{"compound": "perovskite SrHfO3 with 2 substitutional Ta_Hf and 1 V_Sr in 8 formula units", "system": "minimum-energy configuration among those sampled, fully optimized, P1 symmetry, a ≤ b ≤ c in pseudocubic notation, monodomain, clamped-cell response at 0 K", "method": "r2SCAN+rVV10 with PBEsol's Born charges and ε∞", "remark": "this method missed its lab check; the cell is polar, so this may be a frozen ferroelectric's response", "average total (electronic + ionic) dielectric constant": 34.1, "static εr (E ∥ a)": 33.8, "εb(0)": 35.2, "c-axis static dielectric constant": 33.4}